DFT results

Formula  Symmetry  Case  Functional  Length of the most stretched Mo–Mo bond at 12.5% tensile strain [Å]  Length of the most stretched Mo–Mo bond at 13.4% tensile strain [Å]  Length of the most stretched Mo–Mo bond at 15% tensile strain [Å]  Length of the most stretched Mo–Mo bond at 17.5% tensile strain [Å]
Mo  Im-3m  ordered alloy with Te on 1 of 16 Mo sites, neutral Mo15Te cell of symmetry Pm-3m, in tension along [100], other stresses relaxed  r²SCAN  3.699  3.739  3.808  3.887